Simulation summary

At the r2SCAN+rVV10 level, a Hf atom (bonded to 4 O, and to O of the surface) of intact adsorbed Hf(OtBu)4 on Ru(0001), with a quarter layer of O in hcp hollows (2×2) (coverage 0.57 per nm²) (remark: a bond of the surface opens) shows a shortest Hf-O bond distance of 1.93 Å, a longest Hf-O bond distance of 2.21 Å, a bond length between adsorbate Hf and surface O of 2.17 Å and a vertical distance above the highest heavy atom of the adsorbate-free surface of 1.7 Å.
At the r2SCAN meta-GGA level, an O atom (bonded to 3 In and 1 Ga at 1.89 to 2.36 Å) in indium gallium oxide (amorphous, 2 In per 1 Ga) (defect-free quenched configuration #8) (remark: such values missed their lab check; a learned potential made the glass) shows a C_Q(¹⁷O) of -2.46 MHz and an EFG tensor asymmetry of 0.53.
At the RPBE//rev-vdW-DF2 level, CH3C(CH)(CH2)NH2 adsorbed on the Pt (111) facet (remark: the same calculation in rev-vdW-DF2 missed its lab check) shows a formation energy taking CH4(g), NH3(g) and H2(g) as reference states of 4.80 eV.
At the HSE06 on r2SCAN geometries level, P-4m2 InAlP2 with 6.8×10²⁰ Zn atoms/cm³ occupying 6.25% of the Al positions (ordered-alloy model without spin-orbit coupling, periodic arrangement of neutral dopant atoms, undoped bulk r2SCAN cell dimensions) (remark: not checked against measurements) shows a penetration of the Fermi level into the valence band of 0.215 eV and a conduction band edge energy measured from the Fermi level of 2.435 eV.
At the PBEsol on HSE06 geometries level, iridium at the silicon position in alpha-quartz SiO2 (P3221) (charge -2, spin 1/2, about C1 symmetry, nucleus: Si with 4 O at 1.58 to 1.64 Å, 3.04 Å from the atom with the most spin) (remark: the isotropic part lacks core polarization) shows a ²⁹Si isotropic hyperfine coupling constant of 4.21 MHz and an anisotropic HF interaction constant b for ²⁹Si (defined by A∥ = a + 2b) of -0.87 MHz.
According to ωB97M-V/SMD//B3LYP-D4, the aqueous reaction H2O2 + Ge(GeH3)2(OGeH3)2 → H2O + Ge(GeH3)(OGeH3)3 (undissociated molecules at 1 mol/L in pure water, no explicit solvent) (remark: checked against only a few measurements) has a ΔG_rxn at 25 °C of -379.2 kJ mol⁻¹ and a Δ_rE (electronic) of -397.9 kJ mol⁻¹.
According to HSE06 (relaxed in HSE06), interstitial oxygen in amorphous indium gallium zinc oxide (In:Ga:Zn = 2:3:1) (site hosting a peroxo group at defect charge 0, one O neighboring Ga at 2.09 Å and In at 2.26 and 2.42 Å, its partner In at 2.18 and 2.28 Å, Fermi level at the bottom of the conduction band, with respect to 1/2 O2) (remark: a learned potential made the glass; not checked against measurements, and a related check on crystals missed; one site in one model) has an E_f (q = 0) of 0.92 eV.
According to RPBE on r2SCAN geometries, Pt migration by the interstitial mechanism in TiB2 (P6/mmm) (remark: not checked against measurements; may not be converged with the cell's size) has a transition-state solution energy of Pt, highest saddle, vs. elemental bulk Pt of 11.58 eV.